First-principles data

compound	case	theory	remark	shortest adsorbate-to-substrate N–Mo bond distance [Å]	shortest adsorbate-to-substrate O–Mo bond distance [Å]	intramolecular N–O bond length of the adsorbed species [Å]
NO on acac-precovered Mo(110) (2.3 acac/nm²)	1.75 nm² cell, acac: acetylacetonate	rev-vdW-DF2	the layer has a lower arrangement that the search missed	1.95	2.09	1.46